DFT (PBEsol) gives USb2 [P4/nmm] (+1% uniaxial strain along [110]) a magnetic moment of 0.0 μ_B/atom.
DFT (PBEsol) predicts that Li7Mn5O12 [P2/m, no. 10] has a minimum first-shell coordination distance d_min of Mn of 1.879 angstrom and a d_max from Mn to its first coordination shell of 1.968 angstrom.